Task: estimate the r2SCAN+rVV10 result for NaTh₂Se₆ in Pmm2.
Answer: mean atomic volume 28 Å³/atom

Task: estimate the r2SCAN+D4 result for GaAlN₂ in P3m1.
Answer: mean atomic volume 11 Å³/atom

Q: What does r2SCAN meta-GGA give for HgPb₅Sn₂ in P4/mmm?
A: The mean atomic volume is 29 Å³/atom.

Task: estimate the r2SCAN+rVV10 result for NiHfSe₂ in P3m1.
Answer: mean atomic volume 19 Å³/atom